Computed values

[DFT-HSE06] Zn4SeS3 in P-43m, Mo on Zn's site, an ordered alloy: minimum Mo–S interatomic distance in charge state +2 = 2.31 Å, Mo dopant offset from the lattice site at q = +2 = 0.04 Å, minimum Mo–S interatomic distance in charge state +1 = 2.37 Å, Mo dopant offset from the lattice site at q = +1 = 0.20 Å, minimum Mo–S interatomic distance in charge state 0 = 2.41 Å, Mo dopant offset from the lattice site at q = 0 = 0.27 Å